Sb-substituted SiGe (F-43m, Ge-site dopant fraction 6.25%, dopant concentration 1.5×10²¹ cm⁻³), neutral dopants arranged periodically in an ordered alloy, cell fixed to the undoped r2SCAN cell; DFT-r2SCAN (remark: the same calculation in HSE06 missed its lab check); relative change in optical effective mass due to spin-orbit coupling for the undoped host with rigid bands at the same electron density 0.0 %
pristine (001) facet of C54-type TiSi2, W atom (bonded to 6 F, and to 2 Si and Ti of the surface) of intact adsorbed WF6, 0.64 nm⁻² coverage; RPBE ΔSCF on r2SCAN+rVV10 geometries (remark: its lab check passed, but had no case like this; the thin slab distorts; the surface is metastable, as it has a lower form; its calibration, in a metal, may not carry over; at best metastable, as a reacted form is lower; less sure for a transition metal in a compound); Fermi-referenced W 4f7/2 XPS binding energy calibrated to a single measured peak 33.21 eV
AlMe2Cl adsorbed on AlN(10-10), with one OH on each top Al and one H on each top N, undissociated, 1.08 molecules/nm²; RPBE-D3//r2SCAN+rVV10 (remark: not checked against measurements; the surface is metastable, as it has a lower form); ΔE_ads relative to ½ [Al(CH3)2Cl]2(g) -0.90 eV
OH-terminated amorphous Al2O3 (7.2 OH nm⁻²), reaction O-H* + HfCl4 → O-HfCl3* + HCl at a full inhibitor layer of aniline (bound by aniline + OH* → C6H6N* + H2O; 4.5 per nm²), cell footprint 1.11 nm², gas pressure set to 10 Pa; transition-state theory on rev-vdW-DF2//r2SCAN+rVV10 (remark: not checked against measurements; from a constrained structure, not a true saddle; one patch of a glass that a learned potential made; other bonds change too; the slab has a lower form; with estimated vibrations); log10(k/s⁻¹) from the adsorbed state at 250 °C -36.2
wurtzite AlN doped with 25% Sc on the cation sites, σ = 0, single SQS configuration, Al36Sc12N48; r2SCAN+rVV10; density 3.366 g cm⁻³; effective polar phonon frequency perpendicular to c 628 cm^-1; effective polar optical phonon frequency parallel to the c axis 519 cm^-1
amorphous InGaZnO4 of low density (5.24 g/cm³), O atom (neighbours Ga at 1.85 Å (which has 4 O), Zn at 1.93 Å (4 O), In at 2.17 Å (6 O); 3.27 Å from the defect) at an O vacancy (charge 0; the missing O was bonded to 1 Ga and 2 Zn; nearest metals Ga at 1.6 Å, Zn at 1.7 Å, Zn at 2.1 Å, Zn at 2.9 Å and Ga at 3.0 Å); LAK ΔSCF on r2SCAN geometries (remark: not checked against measurements; a learned potential made the glass; includes a lasting rearrangement of the glass); oxygen 1s core-level binding energy minus its mean value in the film without defects -0.05 eV
H-terminated Si(111) (one H per surface Si atom), etch step (*Si)SiHCl2 + HF(g) + H2O(g) → *SiH + H2O(g) + SiHCl2F(g) (HF breaking the last Si-Si back bond, with H2O as the proton's relay), A_cell = 1.15 nm²; r2SCAN+rVV10; lower bound on the imaginary frequency of the transition state 694 cm^-1
4-layer hexagonal (4H) form of LaScO3, stress σ = 0; HSE06 on r2SCAN+rVV10 geometries (remark: not checked against measurements; the 4H hexagonal cell's phonons weren't tested); total energy with respect to the perovskite phase 551.0 meV per formula unit
the reaction Ti(CH3)2Cp2* + H* → Ti(CH3)2(Cp)* + CpH* on Al-terminated Al3Ti(110); r2SCAN+rVV10//rev-vdW-DF2 (remark: the same calculation in rev-vdW-DF2 missed its lab check; may include the slab's own magnetism; only an estimate, as no saddle converged); transition-state energy relative to the separately adsorbed reactants 1.90 eV
scandium trialuminide (Al3Sc) (Pm-3m), vacancy-assisted Ag migration, substitutional on the Al site, paired with V_Al; PBEsol on r2SCAN geometries (remark: not checked against measurements); binding energy of the solute–vacancy pair (positive values mean binding) -0.08 eV
silicon carbide (SiC) (P6_3mc), 30° Shockley partial dislocation on the basal plane, 4H polytype, Burgers vector 1/3⟨1-100⟩, line along ⟨11-20⟩, glide plane (0001), core structure: glide set, with its core atoms paired along the line, dipole array with cores 17 Å apart; DFT-r2SCAN (remark: not checked against measurements); d_min(Si-C) at the Si core 1.83 Å; d_max(Si–C) at the Si core 1.99 Å; d(Si-Si) at the Si core 2.36 Å
step SiCl* + H* → HCl* + Si* on the (111) facet of Mo; RPBE//rev-vdW-DF2 (remark: probably too high; only an estimate, as no saddle converged; a reactant or product has no intact minimum); transition-state energy relative to the separately adsorbed reactants 1.13 eV
gas-phase dissociation HfCpMe3 → HfMe3 + Cp; PBE0-D3(BJ)//ωB97X-D3(BJ) (remark: not checked against measurements); bond dissociation energy at 0 K 4.57 eV
*CoHCl + *H → *CoCl + *H2 on Co(0001); rev-vdW-DF2 (remark: this method missed its lab check; only an estimate, as no saddle converged); transition-state energy relative to the separately adsorbed reactants 1.07 eV
an adatom of Al on free-standing monolayer GaS; DFT-HSE06; ground-state charge for electron chemical potential at midgap 1 e; most positive stable charge state 1 e; most negative thermodynamically stable charge -1 e
TiBr* → Ti* + Br* step on the mixed N–Ti-terminated TiN(100) slab; optB88-vdW//rev-vdW-DF2 (remark: the same calculation in rev-vdW-DF2 missed its lab check; the top lies below the separated reactants or products); forward activation barrier from the adsorbed reactant 0.95 eV